{"formula": "interstitial H near the interface of Si3N4 on Si(001)", "case": "4.3 Å into the amorphous Si3N4 from interface 2, bonded to 1 N at charge +1, bonded to 1 Si at charge -1", "xc": "HSE06 hybrid DFT", "remark": "one site in one model; one charge is only metastable; this method missed its lab check; includes rebonding", "ΔQ = (Σ mi ΔR_i²)^½ between charge states 0 and -1 [amu^½ Å]": 4.4}
{"formula": "gas-phase ligand-exchange reaction Rh(CH2CHCH2)3 + Si2H6 → RhH(CH2CHCH2)2 + CH2CHCH2SiH2SiH3", "xc": "ωB97X-D3(BJ)", "ΔrS(298 K, 1 bar) [J/(mol K)]": 45.1, "reaction zero-point energy change ΔE_ZPE [kJ mol⁻¹]": -3.3}
{"formula": "disilicon dinitride oxide (Si2ON2)", "sg": "Cmc2_1, No. 36", "case": "point defect Cu(Si), using elemental reference phases for the atomic chemical potentials", "xc": "HSE06 hybrid DFT", "remark": "not checked against measurements", "energy of defect formation with the Fermi level at the gap centre [eV]": 6.54, "defect charge state q (EF at midgap) [e]": -2, "defect formation energy at the valence band maximum (q = +1) [eV]": 8.82, "defect formation energy at the valence band maximum (q = 0) [eV]": 9.39, "defect formation energy at the valence band maximum (q = -1) [eV]": 10.53, "defect formation energy at the valence band maximum (q = -2) [eV]": 13.14}
{"formula": "anatase TiO2 (001) (bulk I41/amd, free-standing slab, 10 cation layers)", "case": "clean surface", "xc": "r2SCAN+rVV10", "remark": "not checked against measurements", "surface energy (mean of both faces) [J m-2]": 1.36, "absolute value of the vacuum-level discontinuity across the film [eV]": 0.01}
{"formula": "O vacancy near the amorphous HfO2/amorphous In3GaZn2O8 interface", "case": "a-In3GaZn2O8 side, 1.7 Å from interface 1, local coordination 1 Ga + 2 In + 1 Zn", "xc": "HISS", "remark": "one site in one model; shallow levels aren't counted; a nearby site is lower; a lower state of another sort isn't counted; a lower structure may be missing", "q(EF = E_VBM), a-In3GaZn2O8 [e]": 2, "q(EF = E_CBM), a-In3GaZn2O8 [e]": 0.00}
{"formula": "Si dangling bond bonded to two C atoms and one N atom near the interface between nitrided SiO2 and 4H-SiC(11-20)", "case": "0.6 Å into the 4H-SiC from interface 1, total charge 0, reaction: Si-H + HCl → Si-Cl + H2", "xc": "HSE06 hybrid DFT", "remark": "one path at one site in one model; not checked against measurements", "activation barrier in the forward direction [eV]": 0.71, "back-reaction barrier, Eb,rev [eV]": 1.68, "ΔE_rxn [eV]": -0.98}
{"formula": "gas-phase ligand-exchange reaction BCl3 + SiH2Cl2 → BHCl2 + SiHCl3", "xc": "transition-state theory with Eckart tunneling on PW6B95-D3(BJ)//ωB97X-D3(BJ)", "remark": "not checked against measurements", "log10 of the high-pressure-limit rate constant (cm³ molecule⁻¹ s⁻¹) at 100 °C": -27.1, "log10 of the high-pressure-limit rate constant (cm³ molecule⁻¹ s⁻¹) at 200 °C": -24.5, "log10 of the high-pressure-limit rate constant (cm³ molecule⁻¹ s⁻¹) at 300 °C": -22.7, "log10 of the high-pressure-limit rate constant (cm³ molecule⁻¹ s⁻¹) at 400 °C": -21.5}
{"formula": "clean Cu(100) single-crystal surface", "case": "ordered monolayer of the carboxylic acid C9H18O2 (R-COOH → RCOO* + ½ H2, R = octyl), Γ = 4.51 molecules nm⁻², 2/cell", "xc": "rev-vdW-DF2", "number of gauche defects in the chains [per cell]": 0, "average number of molecule–surface bonds [per molecule]": 3, "average distance from the adsorbate's O to the surface Cu atoms it is bonded to [Å]": 2.10}